Calculated properties

## Si/Ru(0001) (single adatom)
RPBE results
remark: not checked against measurements
E_ads (vs. isolated atom, negative = bound): -5.157 eV

## aqueous cleavage of the Si-H bond of Si(NH2)3-H (a cluster model of hydrogen-rich nitride or polysilazane) by water, 3 further explicit waters, in pure water, associative path
r2SCAN-D4/SMD//B3LYP-D4 results
remark: this method missed its lab check; probably overstates the barrier, as another protonated group would leave first
largest free energy barrier at 25 °C measured from the reactants or any preceding on- or off-pathway minimum: 89.5 kJ mol⁻¹
log10 of the reaction rate per bond in 1/s from the Eyring equation for pure water at 25 °C: -2.9

## Cu65Si35 in the amorphous state, melt-quenched
r2SCAN on PBEsol geometries results
remark: a learned potential made the glass
approximate fraction of the projected DOS at the Fermi energy on Cu atoms: 75 %
approximate fraction of the projected DOS at the Fermi energy on Si atoms: 25 %

## gas-phase dissociation ZnCl(OtBu) → ZnCl + OtBu
B2GP-PLYP-D3(BJ)//ωB97X-D3(BJ) results
remark: not checked against measurements
bond cleavage energy at 0 K: 3.70 eV

## gas-phase dissociation HfCp2(OH)2⁺ → HfCp2(OH) + OH⁺
ωB97M-V//ωB97X-D3(BJ) results
remark: not checked against measurements
0 K dissociation energy: 10.05 eV

## wurtzite GaN(0001) sandwiched between short-circuited Zr-terminated ZrB2(0001) electrodes, 8 cation planes thick, AlB2-type ZrB2 strained to fit the film, abrupt single-domain model
r2SCAN+rVV10 results
remark: not checked against measurements; carriers spilled into the film in r2SCAN+rVV10, so barriers and fields reflect a pinned band edge, not the interface
out-of-plane internal field E_int in the film (positive if parallel to the polarization): 9.2 MV/cm

## a-InGaZnO (In:Ga:Zn = 5:1:3), Ga atom (bonded to 4 O; 3.57 Å from the defect) at an O vacancy holding one H (charge -1; as H on metal; the missing O was bonded to 2 In, 1 Ga and 1 Zn; nearest metals In at 1.8 Å, In at 1.9 Å, In at 2.7 Å, In at 3.3 Å and Ga at 3.6 Å)
HSE06 on r2SCAN geometries results
remark: such values missed their lab check; a learned potential made the glass; it may ionize in a larger cell; metals trap two of the electrons, and in HSE06 such forms are almost never as stable as charge +1
⁷¹Ga quadrupolar coupling constant C_Q: 14.4 MHz

## H atom transfer from adsorbed CH3C(CH2)C(CH2)CH2 to the Al-terminated RuAl(100) surface, leaving CH2C(CH2)C(CH2)CH2*
RPBE//rev-vdW-DF2 results
remark: not checked against measurements
reaction energy relative to isolated adsorbed species, without coadsorbate interactions: -0.13 eV

## ZrSi2 (Cmcm, no. 63)
r2SCAN + Boltzmann transport results
remark: this method missed its lab check
phonon-limited electrical resistivity along a at 373 K: 19.2 μΩ-cm
ρ_b(373 K), phonon-limited: 44.9 μΩ-cm
c-axis phonon-limited resistivity at 373 K: 16.1 μΩ-cm
orientationally averaged phonon-limited resistivity at 373 K: 22.0 μΩ-cm

## SiCl3CH3_ads → CH3_ads + SiCl3_ads step on the Ru/Si-terminated surface of CsCl-type RuSi(110)
RPBE//rev-vdW-DF2 results
remark: DFT didn't follow the whole path; an earlier saddle may be higher; further bonds break past the saddle
transition-state energy relative to the gas-phase reactant: 1.77 eV

## Si-Si bond cleavage in SiH(OSiH3)(SiH3)-SiH3 (a cluster model of the native oxide on silicon) by OH⁻ in aqueous solution, 3 further explicit waters, etchant at 1 mol/L, associative path
ωB97M-V/SMD//B3LYP-D4 results
remark: this method missed its lab check; rough, as its top isn't a saddle
maximum Gibbs energy rise from the reactants or any minimum to a later transition state at 25 °C: 33.2 kJ mol⁻¹
log₁₀(k_TST/s⁻¹) per bond (25 °C, [etchant] = 1 M): 7.0

## amorphous In-Ga-Zn oxide (In:Ga:Zn = 3:1:2), In atom (bonded to 5 O at 2.07 to 2.23 Å) (the higher in coupling of 2 such), defect-free, quenched sample 2
HSE06 on r2SCAN geometries results
remark: such values missed their lab check, which had only other elements; a learned potential made the glass
C_Q(¹¹⁵In): 344 MHz

## gaseous MgCp(NHMe)⁺, doublet, cation of: (cyclopentadienyl)(methylamido)magnesium
ωB97X-D3(BJ) results
distance from central Mg to ligand C: 2.244 angstrom
distance between Mg and N: 2.067 angstrom
angle at Mg between the Cp ring center and N: 176 °

## CHC-covered Al-terminated Al3Ta(110), 1.4 nm² cell
rev-vdW-DF2 results
eΦ at an adsorbate coverage of 0.7 per nm²: 3.91 eV
average Bader charge per adsorbate at a coverage of 0.7 nm⁻²: -1.97 e

## F_O in amorphous Ga-Zn oxide (Ga:Zn = 1:1), at an O site originally bonded to Ga at 1.88 Å, Ga at 1.88 Å, Ga at 1.97 Å, Fermi level at the conduction band minimum, against ½F2 and ½O2
HSE results
remark: a learned potential made the glass; not checked against measurements; one site in one model
defect formation energy, q = +1: 0.54 eV
defect formation energy, q = -1: 0.68 eV

## gas-phase dissociative ionization e⁻ + BeMe2 → BeMe⁺ + CH3 + 2 e⁻
B2GP-PLYP-D3(BJ)//ωB97X-D3(BJ) results
remark: not checked against measurements
thermochemical onset at 0 K: 11.73 eV

## BF adsorbed on Rh(111)
r2SCAN+rVV10//rev-vdW-DF2 results
remark: the same calculation in rev-vdW-DF2 missed its lab check; the slab's lower magnetic state isn't used
E_form (ref. BH3(g), HF(g), H2(g)): -3.37 eV

## amorphous Al2O3 surface with an OH density of 7.2 nm⁻², reaction Mo(cht)(CO)3 → Mo(cht)(CO)2* + CO (Mo(cht)(CO)3 = tricarbonyl(cycloheptatriene)molybdenum) at a full inhibitor layer of bis(dimethylamino)dimethylsilane (bound by SiMe2(NMe2)2 + H* → SiC4H12N* + C2H7N; 1.8 per nm²), 1.11 nm² cell
r2SCAN+rVV10 results
remark: not checked against measurements; from a constrained structure, not a true saddle; one patch of a glass that a learned potential made; the constraint may raise the top; the slab has a lower form
E_TS − E(separated reactants): 1.68 eV
barrier height measured from the adsorbed state: 2.36 eV
shift of the transition-state energy by the inhibitor, inhibited less uninhibited surface, each at its best site: 1.49 eV

## β-SiC, Gd_{C} center, charge +3, Gd relaxed off the site, no free-carrier scattering, 1e20 defects/cm³
r2SCAN + T-matrix and Boltzmann transport results
remark: this method missed its lab check on dopants that give free carriers; the defect's scattering is probably a little low; may not be converged in the phonon mesh
κ_lat at 300 K with the defect modeled as a pure force-constant perturbation: 197 W/m·K

## the gas-phase reaction Al(CH3)3 + Si(OH)3(Si(OH)3) → Al(Si(OH)3)(CH3)2 + Si(OH)3(CH3), second reactant: a molecular model of an oxygen vacancy, which is an Si-Si bond; surface modeled: silica
transition-state theory with Eckart tunneling on ωB97M-V//ωB97X-D3(BJ) results
remark: not checked against measurements; the pair has a much lower bound form, so the molecule may stay on the site instead; another of the model's groups binds in the highest saddle, which may lie too low
log10 k_HPL at 100 °C (k in cm³/molecule/s): -23.0
log10 k_HPL at 200 °C (k in cm³/molecule/s): -21.6
log10 k_HPL at 300 °C (k in cm³/molecule/s): -20.6
log10 k_HPL at 400 °C (k in cm³/molecule/s): -20.0

## reduced-density amorphous InGaZnO4 (ρ = 5.53 g cm⁻³), O atom (bonded to 2 Ga and 1 Zn; 3.34 Å from the defect) at an O vacancy (charge 0; the missing O was bonded to 1 Ga and 3 Zn; nearest metals Zn at 1.7 Å, Ga at 1.8 Å, Zn at 2.2 Å, Zn at 3.3 Å and Zn at 3.5 Å)
r²SCAN results
remark: not checked against measurements; a learned potential made the glass; with the core hole its sign may differ
ΔE_B(O 1s, initial state) with respect to the pristine-film O average: -0.01 eV
O 1s binding energy shift in the initial-state approximation, relative to the same atom without the defect: -0.14 eV

## amorphous SiO2 with 4.1 OH per nm², reaction O-H* + SiH3(NiPr2) → O-SiH2(NiPr2)* + H2 (SiH3(NiPr2) = (diisopropylamino)silane), 1.45 nm² cell
optB88-vdW//r2SCAN+rVV10 results
remark: not checked against measurements; one patch of a glass that a learned potential made; the slab has a lower form
ΔE, separated reactants → separated products: -1.74 eV
reaction energy between isolated reactants and isolated products, surface annealed: -1.89 eV

## the gas-phase dissociative electron attachment e⁻ + ZnCl(OCH2CF3) → Zn(OCH2CF3) + Cl⁻
r2SCAN-D4//ωB97X-D3(BJ) results
remark: not checked against measurements
thermochemical onset at 0 K: 0.84 eV

## SiI2 adsorbed on Si-terminated TaSi2(10-12)
RPBE//rev-vdW-DF2 results
remark: the same calculation in rev-vdW-DF2 missed its lab check; some starts fell apart, so it may be short-lived
adsorption energy ΔE_ads (exothermic negative): -1.35 eV
E_form (ref. HI(g), SiH4(g), H2(g)): -1.38 eV

## Ag + Re system (two neutral atoms in free space), lowest electronic state found, head-on collision, by centre-of-mass energy
scalar-relativistic LDA results
remark: not checked against measurements
minimum approach distance at an energy of 300 eV: 0.963 angstrom
minimum approach distance at an energy of 1000 eV: 0.732 angstrom
minimum approach distance at an energy of 3000 eV: 0.539 angstrom

## perovskite-type SrZrO3 in which barium replaces 6 of the strontium atoms in 8 formula units, one quasi-random cell, stress-free, space group P21/m, pseudocubic axes a ≤ b ≤ c
PBEsol on r2SCAN+rVV10 geometries results
remark: not checked against measurements; its symmetry isn't settled
average Born effective charge of Zr along the a axis: 6.05 e
average Z*_bb(Zr): 6.06 e
average c-axis Born charge of zirconium: 6.09 e
average Born effective charge of O along the a axis: -2.90 e
average Z*_bb(O): -2.90 e
average c-axis Born charge of oxygen: -2.95 e

## NH2 adsorbed on TiN(111) terminated by a NH monolayer that continues the N sublattice, coverage 1.08 per nm², intact
vdW-DF2 results
remark: an idealized termination; at best metastable, as a reacted form is lower in r2SCAN+rVV10; a bond of the surface opens
shortest N_ads–Ti_surf bond distance: 1.95 angstrom

## SiGe (F-43m) with Bi on 6.25% of the Si sites (1.5×10²¹ cm⁻³), ordered alloy, periodic array of neutral dopants, at the undoped r2SCAN lattice, no spin-orbit coupling
LAK on r2SCAN geometries results
remark: not checked against measurements
number of free electrons donated by each dopant atom: 1

## SiH3N(CH3)2 adsorbed on Mo(321)
rev-vdW-DF2 results
remark: some starts fell apart, so it may be short-lived
ΔE_ZPE,ads: -0.04 eV
Bader charge on the adsorbate (net): -0.79 e
work function shift on adsorption at 1 adsorbate per 1.11 nm²: -0.53 eV
highest unscaled harmonic adsorbate frequency ω_max: 3016 cm⁻¹

## HfO2 (P42/nmc, no. 137), Si_{Hf} center
r²SCAN results
remark: this charge state isn't settled
nearest-neighbour Si–O distance, charge state +4: 1.69 angstrom
off-centre displacement of the Si atom at charge +4: 0.11 angstrom
nearest-neighbour Si–O distance, charge state 0: 1.68 angstrom
off-centre displacement of the Si atom at charge 0: 0.00 angstrom
nearest-neighbour Si–O distance, charge state -2: 1.66 angstrom
off-centre displacement of the Si atom at charge -2: 0.11 angstrom

## gaseous SnMe3(CH2Ph), name: (benzyl)trimethyltin
ωB97X-D3(BJ) results
ZPVE: 6.204 eV

## La,Ta-codoped polar orthorhombic Hf0.5Zr0.5O2 (Pca2₁) with 12.5% La and 12.5% Ta on the cation sites, stress-free, one quasi-random Hf12Zr12La4Ta4O64 cell
r2SCAN+rVV10 results
remark: not checked against measurements; the polar phase is strongly distorted
tr(ε_∞)/3: 4.86